Calculated properties

formula & space group & system & theory & IP [eV] \\
\hline
t-ZrO2 & - & (100) slab, 5.4 Å slab & HSE06@PBE & 5.9 \\
KMo3S3 & P63/m & (0001) surface, 4.4 Å film & DFT (LDA) & 4.4 \\